Simulation summary

Crystal; Space group; System; Method; Surface energy per unit area [J/m^2]
Nd2SiS; I41/amd; (001) surface; r2SCAN+rVV10; 0.9